We ran B3LYP-D4/C-PCM on the first intermediate in the aqueous cleavage of the Si-Sb bond of SiH2(OH)-SbH2 (a cluster model of antimony-doped silicon) by HF (3 further explicit waters, etchant at 1 mol/L, associative path; at this point: adduct) and found that its distance between the central Si and the leaving Sb is 2.821 Å, its interatomic distance between Si and F in the new bond is 1.752 Å and its new bond–leaving group bond angle is 176 deg.